Calculated properties

At the hybrid DFT (HSE06) level, Sr3AlZrTaO9 (P3m1) shows a theoretical band-gap energy of 4.86 eV. According to G0W0 with spin-orbit coupling, thoreaulite (SnTa₂O₆) has a theoretical band-gap energy of 3.71 eV.